First-principles data

[PBE+D3(BJ)] gallium(II) sulfide (GaS), sheet, two monolayers stacked with a 180° twist, sulfur above gallium: interlayer binding energy of the bilayer = 0.277 J/m^2
[rVV10] Bi2Te2S, sheet, bilayer, 180° twist, Te on top of Te: valence band maximum below the vacuum level = 5.37 eV
[GGA-PBE] hafnium titanium nitride HfTiN (P-42_1m, #113), SL with (m, n) = (2, 2): formation enthalpy = -1.24 eV per atom
[GGA-PBE] CuPt-ordered GaP0.5As0.5: atomic volume = 22.5 Å³/atom
[r²SCAN] SnAlNi2Cu3Ag (Pmm2, #25), SL with (m, n) = (1, 1): calculated density = 8.752 g/cm3, mean nearest-neighbour distance = 2.625 angstrom, lattice parameter a = 3.734 angstrom, lattice parameter b = 3.768 angstrom, c-axis length = 7.572 angstrom, average distance from Sn to its 12 nearest neighbors = 2.663 angstrom
[GGA-PBE] niobium gallium carbide MAX phase: electronic density of states near the Fermi level (within about 0.4 eV) = 0.419 states/eV per atom
[PBEsol+D3] GeC3 (P-4m2, #115): formation enthalpy = 0.83 eV per atom
[PET-OMat-S (machine-learned potential)] tungsten vanadium chromium nitride W2VCrN4 (Pmm2, #25), SL with (m, n) = (2, 2): atomic volume = 9.4 Å³/atom
[GGA-PBE] TiZnCSe (Pmm2, #25): atomic volume = 17.7 Å³/atom
[SevenNet-l3i5 (machine-learned potential)] magnesium cadmium zinc oxide MgCdZn2O4 (Pm, #6), SL with (m, n) = (1, 1): θ_D^el = 363.2 K
[r²SCAN] sodium silver indium selenide NaAgIn2Se4 (I-4, #82), SL with (m, n) = (1, 1): electron band mass = 0.15 m0
[r²SCAN] tantalum disulfide (TaS2), sheet, two monolayers stacked with a 180° twist, sulfur above tantalum: work function φ = 6.08 eV